Relaxed structures from a DFT study of these cases:
- perovskite KTaO3 with 4 Nb for Ta in 8 formula units; one quasi-random cell, stress-free
- perovskite KNbO3; stress-free

They can include metastable forms, forms that only their symmetry keeps from distorting, and reference structures, such as a clean host or a free molecule. Many lattices were held, and may come from another functional. Learned potentials proposed many of the starting structures, and made any amorphous part.

A crystal, started in the perovskite structure (K2NbTaO6), relaxed in PBEsol with the lattice free:
{"group": "Cc", "cell": {"a": 11.302, "b": 11.294, "c": 7.986, "beta": 90.06}, "sites": [["K", "4a", 0.0069, 0.0002, 0.4901], ["K", "4a", 0.007, 0.4998, 0.4905], ["K", "4a", 0.2568, 0.2501, 0.4907], ["K", "4a", 0.2571, 0.2503, 0.9899], ["Nb", "4a", 0.0125, 0.2518, 0.2371], ["Nb", "4a", 0.262, 0.4978, 0.7336], ["O", "4a", 0.0023, 0.2493, 0.4948], ["O", "4a", 0.0023, 0.2493, 0.9949], ["O", "4a", 0.127, 0.3743, 0.2453], ["O", "4a", 0.1271, 0.3749, 0.7454], ["O", "4a", 0.1274, 0.1249, 0.244], ["O", "4a", 0.1275, 0.1246, 0.7443], ["O", "4a", 0.2517, 0.5, 0.496], ["O", "4a", 0.2527, 0, 0.4939], ["O", "4a", 0.3769, 0.3756, 0.7452], ["O", "4a", 0.3771, 0.3752, 0.2454], ["O", "4a", 0.3774, 0.1251, 0.744], ["O", "4a", 0.3775, 0.1253, 0.2443], ["Ta", "4a", 0.008, 0.2515, 0.7375], ["Ta", "4a", 0.2584, 0.0019, 0.7405]]}

A crystal, started in the perovskite structure (K2NbTaO6), relaxed in r2SCAN+rVV10 with the lattice free:
{"group": "Cc", "cell": {"a": 11.296, "b": 11.288, "c": 7.983, "beta": 90.06}, "sites": [["K", "4a", 0.0066, 0.4998, 0.4907], ["K", "4a", 0.0068, 0.0002, 0.4903], ["K", "4a", 0.2566, 0.25, 0.4909], ["K", "4a", 0.2569, 0.2501, 0.9901], ["Nb", "4a", 0.0125, 0.2519, 0.2371], ["Nb", "4a", 0.2621, 0.4977, 0.7334], ["O", "4a", 0.0024, 0.2493, 0.495], ["O", "4a", 0.0025, 0.2493, 0.9947], ["O", "4a", 0.127, 0.3742, 0.2453], ["O", "4a", 0.1271, 0.3747, 0.7454], ["O", "4a", 0.1276, 0.1249, 0.2438], ["O", "4a", 0.1276, 0.1247, 0.7441], ["O", "4a", 0.2518, 0.4999, 0.4961], ["O", "4a", 0.2529, 0, 0.9938], ["O", "4a", 0.377, 0.3757, 0.7452], ["O", "4a", 0.3773, 0.3751, 0.2454], ["O", "4a", 0.3774, 0.125, 0.7439], ["O", "4a", 0.3776, 0.1253, 0.2442], ["Ta", "4a", 0.0078, 0.2515, 0.7375], ["Ta", "4a", 0.2582, 0.0019, 0.7407]]}

A crystal, started in the perovskite structure (K2NbTaO6), relaxed in LDA with the lattice free:
{"group": "Cc", "cell": {"a": 11.2, "b": 11.196, "c": 7.918, "beta": 90.02}, "sites": [["K", "4a", 0.006, 0.0001, 0.4908], ["K", "4a", 0.0065, 0.4999, 0.491], ["K", "4a", 0.2561, 0.2503, 0.4911], ["K", "4a", 0.2563, 0.2504, 0.9907], ["Nb", "4a", 0.0098, 0.2521, 0.2395], ["Nb", "4a", 0.2596, 0.4977, 0.7355], ["O", "4a", 0.0031, 0.2493, 0.4936], ["O", "4a", 0.0031, 0.2493, 0.9938], ["O", "4a", 0.1281, 0.3753, 0.7448], ["O", "4a", 0.1282, 0.3747, 0.2448], ["O", "4a", 0.1283, 0.1245, 0.2434], ["O", "4a", 0.1285, 0.1248, 0.7436], ["O", "4a", 0.2524, 0.5, 0.4944], ["O", "4a", 0.2536, 0, 0.9931], ["O", "4a", 0.378, 0.3748, 0.2448], ["O", "4a", 0.3782, 0.3753, 0.7447], ["O", "4a", 0.3784, 0.1256, 0.7434], ["O", "4a", 0.3785, 0.1252, 0.2436], ["Ta", "4a", 0.0064, 0.2508, 0.7397], ["Ta", "4a", 0.2566, 0.001, 0.7413]]}
